[HSE12s] Cs2RhClBr5 [I4mm] (remark: doubtful): calculated band gap = 0.92 eV
[HISS] HfTi2Fe3Al6 [Imm2]: calculated band gap = 1.02 eV